Compound & Symmetry & System & Functional & Result \\
\hline
AuWSiTe$_{3}$ & P-1 & spin polarization neglected & r2SCAN+rVV10 & density ρ 8.25 g cm⁻³; cohesive energy per atom 4.15 eV/atom; density of states at the Fermi energy 0.163 per eV per atom \\
NiN$_{2}$O$_{2}$F$_{4}$ & P-1 & start: HSE06 & spin-polarised G0W0 from HSE06 & E(lowest unoccupied d) − E$_{CBM}$ (G₀W₀/HSE06) 4.18 eV \\
AlHfVO$_{6}$ & C2 & - & DFT (r2SCAN) & V/N 11.4 Å3/atom \\
Cr2Ge & P-3m1 & - & DFT (r2SCAN) & formation energy from the elements 0.16 eV/atom \\
BaSr$_{3}$Pt$_{3}$Au$_{2}$ & Cmcm & - & DFT (r2SCAN) & V/N 27.2 Å3/atom \\
Ga3Se4 & P-3m1 & - & r2SCAN+rVV10 & V/N 23.9 Å3/atom \\
CuMn$_{2}$O$_{3}$ & Cm & - & hybrid DFT (HSE06) & formation energy from the elements -1.55 eV/atom \\
MoNi$_{4}$P & C2/m & - & DFT (r2SCAN) & V/N 11.4 Å3/atom \\
LiVF3 & P6322 & - & hybrid DFT (HSE06) & calculated E$_{g}$ 4.81 eV \\
Ca$_{2}$ZrO$_{3}$ & Pm & - & PET-MAD, harmonic, on a structure that the potential relaxed and DFT didn't & lowest Γ-point optical phonon frequency from a machine-learned potential (negative if imaginary) 23 1/cm; MLIP highest zone-center phonon frequency without the non-analytical correction 682 1/cm; minimum phonon frequency over cell-doubling q-points with a machine-learned interatomic potential (negative values denote imaginary frequencies) 11 1/cm; MLIP minimum phonon frequency ω$_{min}$ (negative if imaginary, otherwise 0) 0 1/cm; highest phonon frequency from a machine-learned interatomic potential 688 1/cm; mean phonon frequency ⟨ω⟩ (MLIP) 291 1/cm \\
Cu$_{3}$ScTi$_{3}$O$_{9}$ & P3 & - & DFT (r2SCAN) & formation energy from the elements -2.53 eV/atom \\
LaAu$_{3}$Zn$_{5}$ & P4/mmm & - & DFT (r2SCAN) & V/N 18.2 Å3/atom \\
ZnSi$_{2}$O$_{5}$ & Cccm & - & DFT (r2SCAN) & net magnetic moment μ 0.00 Bohr magnetons per atom \\
TiNb$_{3}$Se$_{6}$ & P6$_{3}$22 & double counting: fixed, bands: r2scan, kelvin: 600 & r2SCAN+DMFT at 600 K with a fixed double counting & magnetic-ion character at the poorer band edge in DMFT, set to 0 if gapless or if a wide band determines the gap 0.00 % \\
BaBi$_{2}$O$_{5}$(1 1 2) slab & Cmcm & - & DFT (r2SCAN) & E$_{vac}$ − E$_{VBM}$ 4.91 eV \\
Ga$_{2}$TaO$_{3}$ & Pm & - & DFT (r2SCAN) & calculated E$_{g}$ 0.00 eV \\